Simulation summary

Ni2CuAl [P4/mmm]
functional: r2SCAN
superconducting transition temperature for μ* = 0.10: 0.00 K
superconducting transition temperature for μ* = 0.16: 0.00 K